compound; system; method; HOMO energy [eV]; energy of the lowest unoccupied molecular orbital (which may be diffuse) [eV]; continuum-model energy of solvation [kJ/mol]; molecular dipole moment [D]
[ReO3(C3H3O4)(H2O)2] species in an aqueous medium; "distorted octahedral, singlet, ligand bound by 1 carboxyl O, protonated at carboxyl O; ligand, in any protonation state: malonate"; ωB97M-V/SMD//B3LYP-D4 with no outer waters; -11.052; -0.621; -134.5; 11.32